Relaxed structures from a DFT study of randomly placed interstitial O atoms in Ni2Al3 (P-3m1); 3.0 per 100 lattice sites, begun near sites of Ni, with those atoms pushed between the sites instead

They can include metastable forms, forms that only their symmetry keeps from distorting, and reference structures, such as a clean host or a free molecule. Many lattices were held, and may come from another functional. Learned potentials proposed many of the starting structures, and made any amorphous part.

A periodic cell (120 Al, 80 Ni and 6 O atoms), relaxed in PBEsol with the lattice free:
206
Lattice="-6.0182 10.4024 4.8751 12.0397 6.9194 0.0378 -2.0486 3.453 -14.6469" pbc="T T T"
Ni 1.967 5.731 -13.868
Ni 7.97 9.215 -13.898
Al 3.927 11.442 -12.957
Al -0.052 4.592 -12.896
Al -2.077 8.047 -12.909
Al 5.977 8.045 -12.923
Al 1.955 8.055 -12.917
Al 7.986 11.518 -12.866
Al -0.063 9.211 -11.473
Al 3.955 9.2 -11.49
Al -4.022 9.309 -11.499
Al 1.889 12.659 -11.471
Al -2.056 5.725 -11.418
Al 1.947 5.735 -11.439
Al 7.964 9.231 -11.421
Al 5.954 12.575 -11.43
O 6.089 15.982 -11.404
Ni 5.95 8.043 -10.511
Ni -2.107 8.065 -10.472
Ni 1.943 8.057 -10.469
Ni -4.028 11.545 -10.496
Ni -0.041 11.538 -10.479
Ni 3.94 11.565 -10.51
Ni 2.039 14.976 -10.51
Ni 3.975 18.436 -10.456
Ni -0.041 4.562 -10.44
Ni 7.945 11.514 -10.404
Ni -2.025 15.004 -10.446
Al 5.993 17.196 -9.936
Al 3.952 6.877 -9.794
Al 5.943 10.342 -9.751
Al -2.028 10.395 -9.759
Al 1.945 10.37 -9.779
Al -0.016 13.85 -9.753
Al 7.943 13.852 -9.756
Al 1.938 17.303 -9.769
Al -0.077 6.89 -9.741
Al -4.061 13.84 -9.734
Al 4.018 13.868 -9.707
Al 3.987 20.743 -9.701
Al 9.946 10.364 -9.642
Ni 3.938 9.225 -9.085
Ni -2.031 12.719 -9.063
Ni 1.97 12.679 -9.053
Ni 1.963 5.76 -9.028
Ni -4.029 9.228 -8.982
Ni -0.056 9.218 -9.041
Ni -6.039 12.589 -8.998
Ni 5.991 12.675 -9.019
Ni -0.046 16.142 -9.046
Ni 3.939 16.213 -8.99
Ni -2.149 5.754 -8.942
Ni 7.966 9.13 -8.946
Al 5.943 15.001 -8.21
Al 5.919 8.046 -8.144
Al -4 11.549 -8.112
Al 3.952 11.498 -8.073
Al 1.961 14.997 -8.055
Al -0.041 4.628 -8.012
Al -1.997 8.103 -8.037
Al 1.938 8.069 -8.049
Al -0.015 11.541 -8.044
Al -2.062 14.976 -8.024
Al 3.855 18.477 -8.028
Al 7.845 11.483 -7.948
Ni 5.921 17.282 -7.434
Ni 7.957 13.899 -7.234
Al 0.009 2.305 -6.571
Al 1.998 5.781 -6.588
Al 5.947 5.877 -6.562
Al -0.048 9.232 -6.578
Al 3.907 9.226 -6.617
Al -6.157 12.743 -6.575
Al -1.973 12.652 -6.575
Al 1.993 12.686 -6.609
Al 5.771 12.809 -6.634
Al -0.063 16.12 -6.605
Al 3.955 16.076 -6.56
Al -1.98 5.791 -6.531
O 5.141 7.779 -6.499
Al 8.038 9.161 -6.46
Al -3.979 9.387 -6.541
O -3.155 11.154 -6.502
O 7.149 10.788 -6.331
Ni 6.077 15.069 -5.672
Ni -0.006 4.625 -5.585
Ni 4.026 4.699 -5.582
Ni -2.129 8.049 -5.566
Ni 1.992 8.099 -5.578
Ni -0.04 11.537 -5.575
Ni 4.007 11.506 -5.609
Ni -2.074 14.941 -5.586
Ni 1.982 14.973 -5.616
Ni 4.016 18.438 -5.581
Ni 9.987 8.078 -5.533
Al 1.979 17.29 -5.032
Al 2.088 3.448 -4.926
Al -0.003 6.954 -4.868
Al 4.116 7.061 -4.943
Al -5.967 10.448 -4.889
Al 1.953 10.399 -4.899
Al -2.144 10.453 -4.893
Al -0.018 13.849 -4.879
Al 4.07 13.825 -4.867
Al -1.939 3.434 -4.812
Al 7.955 6.919 -4.769
Al 6.169 10.646 -4.734
Al 7.873 13.638 -4.705
Al -4.036 13.817 -4.737
Ni 2.02 5.774 -4.16
Ni -0.054 9.258 -4.177
Ni -6.064 12.73 -4.156
Ni 2.007 12.722 -4.181
Ni 0.003 16.17 -4.168
Ni 0.132 2.333 -4.102
Ni 5.987 5.678 -4.124
Ni -1.969 5.777 -4.133
Ni -4.05 9.105 -4.121
Ni 4.021 9.367 -4.137
Ni -1.983 12.738 -4.095
Ni 3.955 16.146 -4.107
Ni 8.123 9.149 -4.013
O 6.849 12.22 -3.701
Al -0.024 4.657 -3.162
Al 3.997 4.728 -3.168
Al 2.021 8.121 -3.179
Al 6.027 8.124 -3.249
Al -4.029 11.526 -3.221
Al 3.85 11.529 -3.18
Al -0.032 11.559 -3.162
Al 1.931 14.972 -3.199
Al 5.975 15.176 -3.167
Al -2.023 8.077 -3.147
Al 10.115 8.055 -3.084
Al -1.997 15.021 -3.136
Al 4.084 18.491 -3.142
Al 8.363 11.344 -3.046
Ni 2.019 17.308 -2.546
Ni 1.97 3.536 -2.324
Ni 4.016 13.873 -2.349
Al 6.137 12.659 -1.83
Al -0.027 2.272 -1.658
Al -1.949 5.836 -1.68
Al 6.033 5.785 -1.707
Al 1.974 5.88 -1.687
Al -0.012 9.241 -1.729
Al 4.04 9.223 -1.723
Al -4.007 9.252 -1.706
Al 1.929 12.715 -1.698
Al 8.034 9.146 -1.623
Al -2.036 12.692 -1.648
Al 4.022 16.223 -1.626
Ni -4.059 11.524 -0.75
Ni 4.048 11.633 -0.798
Ni 0.043 4.607 -0.706
Ni 3.957 4.561 -0.748
Ni -2.002 8.135 -0.696
Ni 2.023 8.099 -0.716
Ni 6.019 8.061 -0.721
Ni 0.061 11.524 -0.75
Ni 8.057 11.561 -0.689
Ni 5.989 14.947 -0.737
Ni 2.014 15.066 -0.744
Ni 10.041 8.059 -0.628
Al 2.042 10.399 -0.051
Al 6.02 10.39 -0.139
Al -0.057 13.84 -0.107
Al -2 3.463 0.009
Al -4 6.944 -0.03
Al 0.006 6.948 0.029
Al 4.001 6.912 -0.012
Al -6.025 10.397 -0.001
Al 8.019 6.917 0.065
Al -1.991 10.544 0.06
Al 3.977 13.878 0.143
Al 1.99 3.451 0.16
Ni 5.99 5.744 0.703
Ni -1.967 5.773 0.704
Ni 2 5.78 0.741
Ni -4.005 9.255 0.708
Ni 0.015 9.259 0.686
Ni 4.043 9.264 0.71
Ni 1.922 12.709 0.732
Ni 6.002 12.655 0.723
Ni -0.021 2.284 0.771
Ni 7.983 9.276 0.821
Ni 4.013 16.186 0.778
Al -1.993 8.127 1.701
Al 2 8.089 1.706
Al -3.907 11.535 1.708
Al -0.009 11.476 1.726
Al 3.933 11.578 1.673
Al 8.027 11.575 1.682
O -1.911 11.742 1.657
Al 1.981 15.002 1.736
Al 6.029 15.01 1.732
Ni 5.937 10.339 2.365
Al 0.027 9.233 3.166
Al -4.025 9.259 3.182
Al 1.991 12.703 3.181
Al 6.069 12.717 3.189
Al 4.006 16.146 3.205
Al -2.004 12.657 3.262
Ni -4.028 11.573 4.198
Ni 1.991 15.012 4.183
Al -0.008 13.848 4.887

A periodic cell (120 Al, 80 Ni and 6 O atoms), relaxed in PBEsol with the lattice free:
206
Lattice="4.0073 -6.9596 9.7925 -11.9954 -6.951 -0.0048 5.9714 -10.3876 -9.739" pbc="T T T"
Al -6.025 -17.329 -9.595
Ni -2.04 -15.043 -9.014
Ni 3.943 -11.539 -8.908
Al -4.022 -16.185 -7.998
Al 1.947 -12.806 -8.044
Ni 1.94 -10.434 -7.442
Al -4.031 -18.473 -6.567
Al -6.035 -14.973 -6.572
Al -2.03 -14.996 -6.582
Al -0.064 -11.592 -6.568
Al 1.984 -15.036 -6.549
Al 3.964 -11.64 -6.529
O 4.08 -8.303 -6.516
Al 2.107 -8.091 -6.543
Ni -4.085 -16.188 -5.562
Ni -0.019 -16.174 -5.57
Ni -2.011 -12.712 -5.596
Ni 1.978 -12.678 -5.567
Ni 5.948 -12.66 -5.569
Ni 0.059 -9.27 -5.61
Ni -6.014 -12.732 -5.547
Al -2.039 -17.32 -4.911
Al -3.999 -13.859 -4.854
Al -0.015 -13.869 -4.858
Al -6.02 -10.419 -4.861
Al -1.999 -10.405 -4.888
Al 4.002 -7.074 -4.912
Al 3.978 -13.908 -4.823
Al 2.059 -10.362 -4.806
Al 5.957 -10.37 -4.722
Ni -0.029 -18.474 -4.175
Ni -2.018 -15.02 -4.158
Ni -4.008 -11.556 -4.156
Ni -2.004 -8.104 -4.177
Ni -4.012 -18.54 -4.122
Ni -5.945 -15.009 -4.083
Ni 1.979 -15.046 -4.132
Ni 6.03 -15.021 -4.123
Ni -8.004 -11.613 -4.146
Ni -0.003 -11.562 -4.141
Ni 3.995 -11.587 -4.118
Ni 1.932 -8.045 -4.116
Al -1.937 -19.557 -3.167
Al -2.021 -12.715 -3.151
Al -4.007 -9.267 -3.159
Al -0.02 -9.262 -3.164
Al 3.994 -9.214 -3.188
Al -1.988 -5.862 -3.174
Al -3.984 -16.186 -3.132
Al -0.045 -16.171 -3.148
Al 3.993 -16.19 -3.131
Al -6.008 -12.741 -3.134
Al 1.991 -12.731 -3.135
Al 5.939 -12.717 -3.141
Al -8.008 -9.252 -3.15
Al 1.979 -5.791 -3.143
Ni -3.958 -20.758 -2.492
Al -1.895 -21.885 -1.65
Al -3.998 -18.45 -1.655
Al -0.02 -18.408 -1.669
O 7.079 -16.819 -1.692
Al 1.972 -15.056 -1.69
Al 6.002 -15.118 -1.661
Al -2.015 -15.031 -1.691
Al -4.005 -11.575 -1.703
Al -0.028 -11.595 -1.71
Al 3.986 -11.563 -1.692
Al -8.015 -11.544 -1.721
Al -6.01 -8.108 -1.703
Al -2.014 -8.119 -1.714
Al 1.975 -8.117 -1.702
Al -4.018 -4.718 -1.677
Al 0.059 -4.604 -1.682
O 1.868 -18.7 -1.589
Al 3.875 -18.5 -1.646
Al -5.997 -15.039 -1.622
Ni -1.984 -19.665 -0.686
Ni -3.968 -16.214 -0.719
Ni -0.032 -16.195 -0.656
Ni 3.973 -16.212 -0.674
Ni 6.038 -12.77 -0.707
Ni -6.018 -12.65 -0.732
Ni -2.043 -12.746 -0.689
Ni 1.974 -12.745 -0.703
Ni -8.002 -9.264 -0.693
Ni -3.993 -9.253 -0.709
Ni -0.018 -9.285 -0.725
Ni 3.947 -9.259 -0.704
Ni -6.008 -5.757 -0.713
Ni 2.007 -5.768 -0.718
Ni -2.003 -5.744 -0.74
Ni -0.048 -2.308 -0.676
Al 6.049 -17.332 -0.138
Al -7.979 -13.906 -0.104
Al 0.004 -6.938 -0.13
Al 1.966 -17.487 -0.02
Al -6.018 -17.298 -0.032
Al -0.032 -13.898 0.024
Al 3.968 -13.884 -0.001
Al -9.99 -10.415 0.014
Al -5.994 -10.389 0.003
Al -2.009 -10.426 -0.002
Al 1.979 -10.441 -0.014
Al -8.003 -6.96 0.026
Al -4.003 -6.954 0.005
Al 3.908 -20.781 0.072
Al -2.04 -17.347 0.084
Al -4.144 -13.928 0.09
Al 7.998 -13.918 0.067
Al -2.006 -3.479 0.14
Al 0.032 -20.777 0.181
Ni 1.969 -15.073 0.724
Ni -2.061 -15.039 0.739
Ni -7.954 -11.623 0.723
Ni -4.011 -11.559 0.729
Ni -0.001 -11.605 0.703
Ni 4.027 -11.567 0.744
Ni -9.991 -8.112 0.734
Ni -5.995 -8.1 0.715
Ni -1.957 -8.053 0.718
Ni -4.03 -4.657 0.74
Ni -1.967 -21.971 0.757
Ni -4.091 -18.475 0.8
Ni -0.085 -18.477 0.806
Ni 4.086 -18.457 0.78
Ni 5.905 -15.076 0.801
Ni 1.976 -8.084 0.778
Ni 0.011 -4.671 0.75
Al 7.984 -16.113 1.595
Al 1.998 -19.638 1.689
Al 3.906 -16.159 1.746
Al -4.077 -16.098 1.73
O -5.247 -14.471 1.687
Al -2.037 -12.758 1.727
Al 5.969 -12.823 1.739
Al 1.983 -12.732 1.72
Al -7.995 -9.286 1.728
Al 0.007 -9.297 1.664
Al 3.913 -9.325 1.698
Al -3.988 -9.245 1.713
Al -6.012 -5.786 1.729
Al -2.051 -5.78 1.706
Al 2.084 -5.721 1.69
Al 0.018 -2.322 1.738
Al -2.041 -19.656 1.766
Al -0.018 -16.197 1.762
Al -5.938 -12.686 1.756
Ni 0.053 -6.888 2.363
Ni 5.971 -10.511 2.573
Al -5.989 -8.097 3.15
Al -3.959 -18.564 3.242
Al -0.014 -18.529 3.212
Al -2.028 -15.084 3.195
Al 1.982 -15.035 3.195
Al -0.06 -11.652 3.158
Al 3.93 -11.65 3.232
Al -7.977 -11.6 3.196
Al -3.996 -11.555 3.214
O -0.828 -9.861 3.21
Al -1.955 -8.189 3.18
Al -0.021 -4.558 3.185
Al -5.996 -15.01 3.283
Al 2.132 -8.035 3.254
Ni -7.973 -9.257 4.147
Ni 4.073 -9.283 4.108
Ni 1.953 -5.775 4.117
Ni -4.051 -16.247 4.204
Ni -0.006 -16.213 4.21
Ni -2.013 -12.768 4.188
Ni 1.951 -12.697 4.189
Ni 6 -12.73 4.217
Ni -3.966 -9.242 4.153
Ni -1.932 -5.85 4.158
Ni -6.027 -12.707 4.26
Al -9.996 -10.398 4.73
Al -1.879 -10.399 4.717
Al -4.008 -13.886 4.943
Al -0.01 -13.924 4.905
Al 3.977 -13.878 4.918
Al -5.983 -10.404 4.908
Al 1.985 -10.334 4.878
Al 0.046 -7.038 4.882
Al -3.98 -6.943 4.877
Al 3.916 -6.965 4.999
Al 5.99 -10.442 5.07
Ni -2.012 -15.08 5.623
Ni -8.04 -11.519 5.648
Ni -6.004 -15.045 5.659
Ni 0.028 -11.626 5.677
Ni -3.939 -11.521 5.67
Ni 3.929 -11.528 5.672
Ni -1.981 -8.123 5.659
Al 0.015 -9.276 6.494
Al -4.004 -9.218 6.542
Al 2.019 -5.818 6.547
Al -1.98 -12.848 6.602
Al -5.988 -12.741 6.638
Al 3.978 -9.144 6.616
O 2.964 -7.445 6.688
Ni -1.952 -10.487 7.189
Ni 1.996 -10.466 7.416
Al -5.997 -15.061 8.109
Al -3.992 -11.681 8.1
Al 2.007 -8.098 8.156
Ni -0.001 -9.351 9.003
Ni -6.009 -12.722 9.081
